Simulation summary

Q: What does PBEsol give for amorphous Ru24Mo36N40 (melt-quenched) (remark: a learned potential made the glass)?
A: The min. Ru–Ru NN distance is 2.48 Å, the minimum Ru–Mo interatomic distance is 2.39 Å, the minimum Ru–N interatomic distance is 1.91 Å, the min. Mo–Mo NN distance is 2.52 Å, the minimum Mo–N interatomic distance is 1.87 Å and the min. N–N NN distance is 2.39 Å.